DFT results

At the r²SCAN level, Cr₂RuRh in Cm shows a chromium 3d occupation number per atom of 4.9, a band center ε_3d − EF of occupied Cr states of -2.25 eV, a ruthenium 4d occupation number per atom of 7.3, a band center ε_4d − EF of occupied Ru states of -2.76 eV, a rhodium 4d occupation number per atom of 8.2 and a band center ε_4d − EF of occupied Rh states of -3.26 eV.
At the r²SCAN level, Sc₃Mg₂Ir in Cmmm shows a scandium 3d occupation number per atom of 2.0, a band center ε_3d − EF of occupied Sc states of -1.81 eV, an iridium 5d occupation number per atom of 8.1 and a band center ε_5d − EF of occupied Ir states of -3.09 eV.